First-principles data

r2SCAN run on CsKTlGaPb2 (space group No. 6), SL with (m, n) = (2, 2) finished: average distance from Ga to its 4 nearest neighbors = 2.996 Å, average distance from Tl to its 4 nearest neighbors = 3.142 Å
HSE06 run on Cu2AlGaTe4 (space group No. 7), SL with (m, n) = (2, 2) finished: average distance from Ga to its 4 nearest neighbors = 2.642 Å, average distance from Al to its 4 nearest neighbors = 2.633 Å